Mg$_{2}$Cd$_{2}$TeSe$_{3}$ (space group C2, no. 5), point defect $\mathrm{Se_{i}}$ | r²SCAN+rVV10 | binding energy of one added Se atom: -1.02 eV | volume that one added Se atom takes up: 21.4 Å³ | change of the cell's net moment with one Se atom added: 0.00 μB
Zr$_{3}$GaO (space group Cmcm, no. 63), point defect $\mathrm{Se_{i}}$ | r²SCAN (remark: with the framework broken) | binding energy of one added Se atom: -2.25 eV